TaMoO4 (space group #187) by DFT (PBE) -> density of states within about 0.2 eV of the Fermi energy 0.491 states/eV per atom
CoAl2 (space group #63) by LAK -> density of states within about 0.2 eV of the Fermi energy 0.402 states/eV per atom
rock-salt ScBi (space group Fm-3m), +1% uniaxial strain along [111] by DFT (r2SCAN) -> density of states within about 0.2 eV of the Fermi energy 0.153 states/eV per atom, mean Fermi speed 6.285 10⁵ m/s, strain-induced change in total energy 0.285 meV atom⁻¹, uniaxial normal stress (compression negative) 0.637 GPa
Mn2ZnTe3 (space group #164) by DFT-LDA -> density of states within about 0.2 eV of the Fermi energy 0.698 states/eV per atom, spin polarisation of the electronic states near the Fermi level -33.13 %, largest on-site spin moment 3.421 μ_B
Ti2CS2 (space group #139), under 4 GPa pressure by DFT (r2SCAN) (remark: doubtful) -> density of states within about 0.2 eV of the Fermi energy 0.237 states/eV per atom
MnGeSSe (space group #31) by DFT-LDA -> density of states within about 0.2 eV of the Fermi energy 0.203 states/eV per atom, spin polarisation of the electronic states near the Fermi level 10.09 %, largest on-site spin moment 4.620 μ_B
Au3Ag3Sn2 (space group #38) by DFT (PBEsol) (remark: doubtful) -> density of states within about 0.2 eV of the Fermi energy 0.310 states/eV per atom
TiVO4 (space group #119), (110) biaxial strain, ε = -2% by PBEsol+U -> density of states within about 0.2 eV of the Fermi energy 0.476 states/eV per atom, spin polarisation of the electronic states near the Fermi level 100 %, largest on-site spin moment 1.097 μ_B